We ran HSE06 on Mg on Si's site in diamond cubic Si [Fd-3m] (in its lowest form at each charge) and found that its defect relaxation volume in charge state -2 at EF = E_VBM is 10.7 Å³, its relaxation volume at charge -2, Fermi level at the bottom of the conduction band is 16.4 Å³, its gradient of formation energy against tensile biaxial strain, (001) plane, charge -2, p-type limit (EF at VBM) is -83 meV/% and its ∂E_form/∂ε for [110] uniaxial loading with free lateral relaxation, tensile strain positive, charge -2, Fermi energy at the VBM is -39 meV/%.
We ran r²SCAN on an O atom (neighbours In at 2.20 Å (which has 5 O), In at 2.21 Å (4 O), In at 2.24 Å (5 O), In at 2.27 Å (5 O); 2.66 Å from the defect) at an O vacancy (charge +1; the missing O was bonded to 4 In; nearest metals In at 2.0 Å, In at 2.3 Å, In at 2.4 Å, In at 2.8 Å and In at 4.0 Å) in a-In2O3 (remark: a learned potential made the glass; it may ionize in a larger cell; this form is never the stable one in HSE06) and found that its spin-up minus spin-down s-electron count in the atomic PAW sphere is 0.008 electrons and its np↑ − np↓ within the atomic PAW sphere is 0.048 electrons.
When the reaction Hf(NO3)4 → HfN4O12* (with its ring open) at a full inhibitor layer of acetylacetone (enol) (bound by Hacac → C5H7O2* + ½ H2; 2.5 per nm²), less one molecule per cell, on bare Ru(0001) (1.57 nm² cell, gas at 10 Pa) is calculated with transition-state theory on optB88-vdW//r²SCAN+rVV10 (remark: not checked against measurements; other bonds change too; with estimated vibrations), the log10(r_net / s⁻¹) per site at 150 °C, competing reactions neglected is 4.1, the log10(r_net / s⁻¹) per site at 250 °C, competing reactions neglected is 4.0 and the log10(r_net / s⁻¹) per site at 350 °C, competing reactions neglected is 4.0.
When H_i defect in amorphous In-Ga-Zn oxide, cation ratio In:Ga:Zn = 5:1:6 (n = 24 electron-trap sites, EF = E_CBM) is calculated with HSE06 (relaxed in HSE06) (remark: a learned potential made the glass), the percentage of sites whose stable charge state is +1 is 100 %.
We ran r²SCAN on r²SCAN+rVV10 geometries on a freestanding ZrO2 membrane with (011) faces and 8 cation layers, derived from the polar oIII polymorph (Pca2_1) (c as the polar axis, biaxial strain of -1.5%, OH⁻/H⁺ adsorbed on the positive/negative polar surfaces, 1 each per 37 Å²) (remark: not checked against measurements) and found that its E_surf (mean of both faces, relative to the equally strained crystal and free H2O at 0 K) is 1.11 J/m^2, its energy relative to the bulk monoclinic (P21/c) phase without strain and free H2O at 0 K is 390.1 meV per cation and its energy of the bulk counterpart under the same strain above the strain-free bulk P21/c phase is 72.9 meV per cation.
We ran harmonic transition-state theory on r²SCAN+rVV10//rev-vdW-DF2 on SiFI2* → SiI2* + F* on Ru/Si-terminated RuSi(110) with the CsCl structure (remark: the same calculation in rev-vdW-DF2 missed its lab check on barriers) and found that its log10 of the forward rate constant in s⁻¹ at 200 °C is -3.3, its log10 of the forward rate constant in s⁻¹ at 300 °C is -0.5, its log10 of the forward rate constant in s⁻¹ at 400 °C is 1.4 and its log10 of the reverse rate coefficient in s⁻¹ per surface site at 300 °C, for unit coverages of the reacting species is 10.8.
When Nb on Hf's site next to a vacancy of O in monoclinic HfO2 [P21/c] (on the O site with 4 Hf neighbours at a mean 2.20 Å, net spin 1 μB at charge 0 and 2 μB at charge -1) is calculated with HSE06 (remark: such energies were too low in their lab check), the vertical luminescence energy for conduction-band electron capture, initial defect charge 0 is 0.32 eV and the optical ionization energy (vertical) for electron detrapping from charge -1 is 1.91 eV.
We ran r²SCAN on a Zn atom (bonded to 4 O; 3.60 Å from the defect) at interstitial H (charge -1; as a hydroxyl; nearest metals Ga at 2.4 Å, Zn at 2.5 Å, Ga at 2.5 Å, Zn at 2.7 Å and Zn at 2.8 Å) in a-InGaZnO4 (cooling rate 3 K/ps) (remark: not checked against measurements; a learned potential made the glass; it may ionize in a larger cell; metals trap two of the electrons, and in HSE06 such forms are almost never as stable as charge +1; includes a lasting rearrangement of the glass; without the cell's charged background, about 0.2 eV higher per unit of positive charge; with the core hole its sign may differ) and found that its initial-state zinc 1s core-electron binding energy minus its mean value in the film without defects is -0.26 eV and its initial-state Zn 1s core-level shift (CLS) from the same atom's binding energy in the pristine structure is -0.03 eV.
We ran detailed balance with unit sticking on optB88-vdW//rev-vdW-DF2 on CH3CHO(ads) on W(110) (remark: the same calculation in rev-vdW-DF2 missed its lab check on binding energies) and found that its log10(kd/s⁻¹) for desorption at 200 °C is -4.6, its log10(kd/s⁻¹) for desorption at 300 °C is -0.7 and its log10(kd/s⁻¹) for desorption at 400 °C is 2.0.
When the gas-phase dissociation InMe2(nPr)⁺ → InMe(nPr)⁺ + CH3 is calculated with ωB97M-V//ωB97X-D3(BJ) (remark: not checked against measurements), the ΔE of dissociation at 0 K is 0.83 eV.
We ran rev-vdW-DF2 on the reaction NiCp(NO)* → Ni(cyclo[CCHCHCHCH])(NO)* + H* on Ni(111) (remark: this method puts whole depositions too far uphill; a ligand is bound by another atom than usual) and found that its ΔE of reaction with adsorbates at infinite separation is -0.58 eV.
We ran PBEsol on the band of the antisymmetric C-H stretch of CH2 bonded to C and S (mixed with the antisymmetric C-H stretch of CH3 bonded to C; one mode per cell) at the reacting site after the step EtSH → SEt* + H* (EtSH dissociates at a bond to H) on clean Mo(110) (1.1 nm² supercell) (remark: the product may have lower forms) and found that its mean bond length ⟨r⟩ of the stretching bonds is 1.102 Å.
We ran harmonic transition-state theory on rev-vdW-DF2 on the reaction SiOH* → OH* + Si* on Si-terminated hexagonal MoSi2(10-11) (remark: this method missed its lab check on barriers) and found that its log10 of the forward rate constant in s⁻¹ at 200 °C is 3.3, its log10 of the forward rate constant in s⁻¹ at 300 °C is 4.9, its log10 of the forward rate constant in s⁻¹ at 400 °C is 6.0 and its log10 of the reverse rate coefficient in s⁻¹ per surface site at 300 °C, for unit coverages of the reacting species is 4.5.
We ran RPBE on V_Al on the Al-terminated D0_22 Al3Ti(110) surface (bulk-truncated surface, most stable termination) (remark: the same calculation in r2SCAN missed its lab check on pure metals' adatoms; uses lower magnetic states in which it wasn't relaxed) and found that its migration barrier along [-110] is 0.63 eV, its activation energy Q for [-110] diffusion, formation plus migration, at exact stoichiometry and 300 °C is 1.91 eV, its migration energy barrier transverse to [-110] is 0.98 eV and its total activation energy of diffusion (E_form + E_mig), direction perpendicular to [-110], stoichiometric crystal at 300 °C is 2.26 eV.
When a shorted metal/Al0.67Sc0.33N/metal structure ((0001)-oriented wurtzite film, Ti(0001) electrodes) (8-cation-layer film, minority cations ordered in zigzag chains, hcp-Ti electrodes strained to the film lattice, monodomain) is calculated with RPBE on r²SCAN+rVV10 geometries (remark: not checked against measurements; an electrode reconstructed; an interface reacted), the out-of-plane electric field Ez inside the film (negative if antiparallel to P) is 1.3 MV/cm.
When an O atom (neighbours In at 2.09 Å (which has 5 O), In at 2.19 Å (6 O), In at 2.27 Å (5 O), In at 2.27 Å (5 O); 2.54 Å from the defect) at an O vacancy (charge +1; the missing O was bonded to 3 In and 1 Zn; nearest metals In at 2.1 Å, In at 2.3 Å, Zn at 2.6 Å, In at 2.7 Å and Zn at 2.9 Å) in amorphous In-Ga-Zn-O (In:Ga:Zn = 3:1:1) is calculated with HSE06 on r²SCAN geometries (remark: not checked against measurements; a learned potential made the glass; it may ionize in a larger cell; this form is never the stable one in HSE06), the oxygen-17 isotropic hyperfine coupling (HFC) is -62.0 MHz, the ¹⁷O hyperfine tensor eigenvalue closest to zero is -57.0 MHz, the ¹⁷O hyperfine principal value (intermediate in magnitude) is -58.0 MHz and the principal ¹⁷O hyperfine coupling constant of largest magnitude is -71.0 MHz.
We ran rev-vdW-DF2 on dissociation of adsorbed CH3NH into CH2NH* and H* on Al-terminated RuAl(100) and found that its r(C···H) of the scissile bond in the transition structure is 1.92 Å, its ν_imag of the transition state (magnitude, slab frozen) is 400 1/cm, its net Bader charge of the adsorbate at the transition state is -0.97 e and its ZPE correction to Ea,fwd is -0.17 eV.
When the aqueous half-reaction [VF(H2O)5]²⁺ + e⁻ ⇌ [VF(H2O)5]⁺ is calculated with PBE0-D3(BJ)/SMD//B3LYP-D4 with 12 explicit outer waters (remark: the method's mean absolute error on like measurements is 0.19 V), the E° vs SHE is -0.26 V.
We ran B2GP-PLYP-D3(BJ)//ωB97X-D3(BJ) on gaseous LaCl2I (name: dichloroiodolanthanum) (remark: not checked against measurements; probably a little low, as the bonds to iodine come out too short) and found that its vertical electron affinity EA_v is 1.48 eV and its anion vertical detachment energy is 1.69 eV.
When gaseous ZrF4(NH3) (name: amminetetrafluorozirconium) is calculated with r²SCAN-D4//ωB97X-D3(BJ) (remark: not checked against measurements; the ion is at best metastable; a dipole-bound anion wouldn't show in this basis), the adiabatic EA is 0.02 eV.
When an ordered monolayer of the thiol C11H24S (R-SH → RS* + H*, R = undecyl, H* on a surface anion) on pristine Cu2O(111) (3.23 molecules per square nanometre, with 1 in the computational cell) is calculated with optB88-vdW on rev-vdW-DF2 geometries (remark: not checked against measurements; a non-stoichiometric surface may be more stable; includes a rearrangement of the surface), the ΔE_rxn per molecule (vs uncoated surface + gas, negative if favourable) is -2.92 eV.
When heavily doped GaAs (F-43m) with 3.7% substitution of Ga by Si ([Si] = 8.1×10²⁰ cm⁻³) (neutral dopants arranged periodically, fixed undoped r2SCAN cell, without spin-orbit interaction) is calculated with TASK on r²SCAN geometries (remark: the same calculation in HSE06 missed its lab check), the calculated ΔEg (undoped host, same electron density, jellium background) is -0.015 eV.
When the reaction H2* → 2 H* on Al/Sc-terminated Al3Sc(111) precovered with 10.3 H per nm² (1.16 nm² surface supercell) is calculated with optB88-vdW//rev-vdW-DF2 (remark: the same calculation in rev-vdW-DF2 missed its lab check on clean surfaces' barriers), the transition-state energy relative to the adsorbed reactant is 0.75 eV, the Ea,rev (from separately adsorbed products) is 0.90 eV, the transition-state energy relative to the gas-phase reactant is 0.59 eV and the difference in gas-referenced transition-state energy between the covered and clean surfaces (covered − clean) is 0.36 eV.
When an O atom (bonded to 2 In and 2 Zn; 2.69 Å from the defect) at interstitial H (charge +1; as a hydroxyl; nearest metals Zn at 2.5 Å, Zn at 2.5 Å, In at 2.8 Å, In at 2.9 Å and In at 3.1 Å) in non-crystalline In-Zn oxide of metal composition In:Zn = 1:1 is calculated with r²SCAN (remark: not checked against measurements; a learned potential made the glass; without the cell's charged background, about 0.2 eV higher per unit of positive charge; with the core hole its sign may differ), the initial-state oxygen 1s core-electron binding energy minus its mean value in the film without defects is 0.50 eV and the initial-state O 1s core-level shift (CLS) from the same atom's binding energy in the pristine structure is 0.01 eV.
We ran RPBE//rev-vdW-DF2 on the decomposition of surface-bound HCOO to surface-bound CO2 and hydrogen adatom on Rh(211) and found that its transition-state energy relative to the adsorbed reactant is 1.46 eV.
We ran r²SCAN+rVV10 on the reaction Al(Me2amd)3* → Al vacancy + Al(Me2amd)3(g) (Me2amd = N,N'-dimethylacetamidinate) at a top Al atom (originally bonded to 2 O and 2 F) on amorphous Al2O3 with 7.2 F per nm² (1.11 nm² cell) (remark: not checked against measurements; crowded by its periodic images; one patch of a glass that a learned potential made; the surface is metastable, as it has a lower form) and found that its E_des(etch product) is 3.09 eV.
When a rhodium substitutional on cobalt in CoSi2 (cobalt disilicide) [Fm-3m] is calculated with RPBE + defect scattering theory (remark: not checked against measurements), the Δρ0/c in the dilute limit is 3.72 μΩ cm per at.%.
When the reaction Ni(tmeda)* → Ni(CH3N(CH3)CH2CHN(CH3)CH3)* + H* on Si-terminated NiSi2(111) (tmeda: tetramethylethylenediamine) is calculated with RPBE//rev-vdW-DF2, the transition-state energy relative to the adsorbed reactant is 1.09 eV.
We ran rev-vdW-DF2//r²SCAN+rVV10 on the etch step (*O)3SiF + HF(g) + HF(g) → (*O)2SiF2 + *OH + HF(g) (HF breaking the Si-O back bond, with a second HF as the proton's relay) on amorphous SiO2 with 1.4 free OH per nm² (at the Si that starts bonded to F at 1.58, O at 1.62, O at 1.64 and O at 1.66 Å, whose 1.66 Å bond breaks, 1.45 nm² cell) (remark: r2SCAN+rVV10 missed its lab check on barriers; one patch of a glass that a learned potential made; one site of one small amorphous model; the surface is metastable, as it has a lower form) and found that its saddle-point energy relative to the separated-reactant asymptote is -0.24 eV and its Ea,rev (from adsorbed products) is 1.65 eV.
When free-standing 2H-WS2 monolayer with Cr at the S site is calculated with HSE06 (remark: may be a broken-symmetry spin state; such sites, shapes and spins missed their lab check), the total magnetic moment (spin only) in charge state 0 is 4 Bohr magnetons and the total magnetic moment (spin only) in charge state -1 is 3 Bohr magnetons.
When Li2Tl [Cmcm] (r2SCAN-optimized geometry with lattice parameters a < c < b) is calculated with LAK + Boltzmann transport with a constant mean free path (remark: the same calculation in r2SCAN missed its lab check), the 1/(e·abs(mean RH)) at 295 K is 3.38 ×10²² cm⁻³ and the Hall mobility per nm of mean free path at 295 K is 1.28 cm²/(V s).
When an O atom (bonded to 3 In; 2.59 Å from the defect) at interstitial H (charge -1; as a hydroxyl; nearest metals In at 2.4 Å, In at 2.5 Å, In at 2.6 Å, Ga at 2.9 Å and In at 2.9 Å) in non-crystalline In-Ga oxide of metal composition In:Ga = 3:1 is calculated with r²SCAN (remark: not checked against measurements; a learned potential made the glass; it may ionize in a larger cell; metals trap two of the electrons, and in HSE06 such forms are almost never as stable as charge +1; without the cell's charged background, about 0.2 eV higher per unit of positive charge; with the core hole its sign may differ), the initial-state oxygen 1s core-electron binding energy minus its mean value in the film without defects is -0.58 eV and the initial-state O 1s core-level shift (CLS) from the same atom's binding energy in the pristine structure is -0.22 eV.